DFT results

Compound, Space group, Case, Functional, Result
Ti2Nb4Mo8AlAg, No. 12, -, DFT (PBEsol), shear modulus (VRH average) 64.17 GPa; Hill-averaged Young's modulus 174.7 GPa; Γ-point frequency of the computational cell's topmost phonon branch 319.5 cm-1; ΔH_mix relative to TiNb2Mo4Al (R-3m) and TiNb2Mo4Ag (R-3m) -4.718 meV atom⁻¹; Hill-averaged Poisson ratio 0.361; longitudinal sound velocity vl (polycrystalline) 5.731 km s⁻¹
(0 0 1)-oriented LaIrGe surface, No. 198, 9.7 Å thin film, r²SCAN+D3(BJ)-ATM, density of states within about 0.2 eV of the Fermi energy 0.589 states/eV per atom